{"formula": "monoclinic NiCo2Si3P6", "sg": "C2, #5", "xc": "HSE", "volume [Å3/atom]": 16.2}
{"formula": "tetragonal SnPb3SeTe3", "sg": "P4/mmm, #123", "xc": "PET-OMat-S (machine-learned potential)", "remark": "without LO-TO splitting", "highest phonon wavenumber at q = 0 (without LO–TO splitting) [cm⁻¹]": 117}
{"formula": "tetragonal Al6AgLa", "sg": "P4/mmm, #123", "xc": "r²SCAN+SOC", "heat of formation [eV atom⁻¹]": -0.27}
{"formula": "rock-salt BaO", "case": "under 2 GPa pressure", "xc": "PET-OMAD-S+D3(BJ) (machine-learned potential)", "volume [Å3/atom]": 19.8}
{"formula": "monoclinic Ge2BiInSe5", "sg": "Cm, #8", "xc": "GGA-PBEsol", "remark": "without LO-TO splitting", "highest phonon wavenumber at q = 0 (without LO–TO splitting) [cm⁻¹]": 189}
{"formula": "Ba3STe2", "sg": "I4/mmm", "xc": "PBEsol+D3", "hole eff. mass (directional harmonic avg.) [m₀]": 0.355}
{"formula": "orthorhombic AsN2F5", "sg": "Immm, #71", "xc": "r²SCAN+D3(BJ)", "electron band mass [m₀]": 1.41}
{"formula": "monoclinic In2Ag2TeSe3", "sg": "C2, #5", "xc": "r²SCAN-L", "volume [Å3/atom]": 29.9}
{"formula": "rhombohedral CdPb4STe4", "sg": "R-3m, #166", "case": "+2% uniaxial strain parallel to [1-100]", "xc": "GGA-PBEsol", "ΔE vs. the undeformed cell [meV per atom]": 1.752, "uniaxial stress (tension positive) [GPa]": 0.917}
{"formula": "tetragonal Ag2Cs2SeTe", "sg": "P4mm, #99", "xc": "GGA-PBEsol", "heat of formation [eV atom⁻¹]": -0.61}
{"formula": "orthorhombic Al2Ga2Sb3P7", "sg": "Imm2, #44", "xc": "HSE", "heat of formation [eV atom⁻¹]": -0.06}
{"formula": "tetragonal Ti2HfPb3O9", "sg": "P4mm, #99", "xc": "mBEEF", "remark": "doubtful: it relaxed to a cell whose proportions differ from the given one's by over 8%", "theoretical direct gap Eg,dir [eV]": 3.296}
{"formula": "2-MnP4", "case": "biaxial ε∥ = +2%, (010) plane", "xc": "LDA", "ΔE vs. the undeformed cell [meV per atom]": 14.12, "avg. in-plane stress (+ = tension) [GPa]": 7.808}
{"formula": "orthorhombic GaZn2AgBa", "sg": "Imm2, #44", "case": "under 4 GPa pressure", "xc": "vdW-DF2", "electronic DOS in a window of about ±0.2 eV centered on the Fermi energy [states/eV per atom]": 0.540}
{"formula": "rhombohedral CsCaSCl", "sg": "R3m, #160", "case": "lattice parameters set to CaTlSCl values", "xc": "DD-PBE0", "theoretical direct gap Eg,dir [eV]": 5.284}
{"formula": "trigonal Sr2SeH2", "sg": "P-3m1, #164", "xc": "GGA-PBEsol", "lowest optical phonon frequency at Γ (imaginary shown as negative) [cm⁻¹]": 98.18, "ε∞ (isotropic average)": 4.522, "polarization-averaged long-wavelength refractive index": 2.127, "birefringence n∥ − n⊥ relative to the optic axis": -0.013}
{"formula": "tetragonal BaLi2SiS4", "sg": "I-42m, #121", "xc": "optB86b-vdW", "theoretical VBM–CBM gap [eV]": 2.65}
{"formula": "monoclinic AlInB2P4", "sg": "Pm, #6", "xc": "GGA-PBEsol", "bulk modulus K [GPa]": 96}
{"formula": "trigonal Cu4SSeTe2", "sg": "P3m1, #156", "xc": "MACE-MPA-0 (machine-learned potential)", "lowest optical phonon frequency at Γ (imaginary shown as negative) [cm⁻¹]": 32.46}
{"formula": "tetragonal InY5", "sg": "P4/mmm, #123", "xc": "HSE", "heat of formation [eV atom⁻¹]": -0.18}
{"formula": "orthorhombic RbCs3I4", "sg": "Cmmm, #65", "case": "lattice parameters set to Cs3RbBr4 values", "xc": "GGA-PBEsol", "ε∞ (isotropic average)": 3.249, "polarization-averaged long-wavelength refractive index": 1.802}
{"formula": "tetragonal VP", "sg": "I41md, #109", "xc": "PBEsol+DMFT", "highest long-lived on-site d-electron moment in the paramagnetic (PM) phase [μ_B]": 0.069, "highest instantaneous on-site magnetic moment of the d electrons [μ_B]": 1.843, "quasiparticle mass renormalisation": 1.231}
{"formula": "trigonal CdKSbCl6", "sg": "P312, #149", "xc": "GGA-PBEsol", "bulk modulus K [GPa]": 15}
{"formula": "NaBO2", "sg": "Cmc21", "xc": "r²SCAN", "lowest optical phonon frequency at Γ (imaginary shown as negative) [cm⁻¹]": 47.06}
{"formula": "hexagonal CuLiS", "sg": "P-6m2, #187", "xc": "LDA", "heat of formation [eV atom⁻¹]": -0.75}
{"formula": "cubic PbPd2Mn", "sg": "Fm-3m, #225", "case": "+2.4% biaxial strain in (001), no Poisson relaxation", "xc": "TM", "theoretical VBM–CBM gap [eV]": 0.00}
{"formula": "triclinic HfCaSe3", "sg": "P-1, #2", "xc": "r²SCAN", "remark": "doubtful", "electron band mass [m₀]": 0.41}
{"formula": "monoclinic Al2Ag2STeSe2", "sg": "C2, #5", "case": "biaxial ε∥ = -0.5%, (001) plane", "xc": "r²SCAN", "maximum first-shell Ag–neighbour separation r_max [angstrom]": 2.786, "strain along the (001) plane normal [%]": 0.587}
{"formula": "orthorhombic V2NbZrN4", "sg": "Pmm2, #25", "xc": "r²SCAN", "volume [Å3/atom]": 9.9}
{"formula": "rhombohedral CoRuVSi3", "sg": "R3m, #160", "xc": "rev-vdW-DF2", "electronic DOS in a window of about ±0.2 eV centered on the Fermi energy [states/eV per atom]": 0.715}
{"formula": "Cu2CdGeTe4", "sg": "I-42m", "xc": "r²SCAN", "remark": "without LO-TO splitting", "highest phonon wavenumber at q = 0 (without LO–TO splitting) [cm⁻¹]": 222}
{"formula": "trigonal VMo4TaC3", "sg": "P3m1, #156", "xc": "GGA-PBEsol", "heat of formation [eV atom⁻¹]": -0.31}